Calculated properties

We ran HSE on Be₄MoO₇ [F-43m] and found that its calculated smallest direct band-gap energy E_g,dir is 3.17 eV and its calculated E_gap with SO coupling is 3.07 eV.
When Na6O(PO4)Cl [F-43m] is calculated with r²SCAN+rVV10, the crystal density is 2.35 g/cm³, the decomposition energy (negative if stable) is 37 meV atom⁻¹ and the energy of cohesion is 4.08 eV atom⁻¹.
We ran r²SCAN+rVV10 on a Hf₂RhIrBi₂(100) slab [P-4m2] (remark: may be polar) and found that its surface energy per unit area is 1.74 J m⁻².
We ran r²SCAN on HfAl₄C₄ [P-3m1] and found that its crystal density is 5.30 g/cm³, its decomposition energy (negative if stable) is 15 meV atom⁻¹ and its energy of cohesion is 6.11 eV atom⁻¹.
When GeV₃O₉ [Cc] is calculated with r²SCAN+U with independent particles and r²SCAN+U's gap, where absorption reaches 1 per μm (remark: by direct transitions alone, 0.12 eV above the indirect gap), the E(α = 1 μm⁻¹) is 0.91 eV.
We ran r²SCAN on W₄FeB₄ [C2/m] and found that its ΔH_f is -0.37 eV atom⁻¹.
We ran r²SCAN on Pb₃BiNiNb₃O₁₃ [Cc] and found that its ΔH_f is -2.12 eV atom⁻¹.
When Ti₃O₃N₂ [Cmcm] is calculated with HSE, the volume is 11.3 Å³ per atom.
We ran r²SCAN on IrPS [Pca21] (temperature: 300) and found that its lattice thermal conductivity along the c axis at 300 K (BTE, r2SCAN) is 53.52 W/(m·K).
When CaPd₃B [Pm-3m] is calculated with r²SCAN, the net magnetization is 0.00 μB/atom.
When ScZr₂ [P6₃/mmc] (spin-orbit: if heavy) is calculated with linear response in r²SCAN, the electron-phonon coupling constant λ is 1.03.
When In₂Al₂Bi₃As [Cmm2] is calculated with r²SCAN, the net magnetization is 0.00 μB/atom.